PBE+D3(BJ) predicts that ordered ZrBr1.5Cl2.5 [P1, #1] has a mixing enthalpy with respect to P2/c ZrCl4 and P2/c ZrBr4 of 2.685 meV per atom.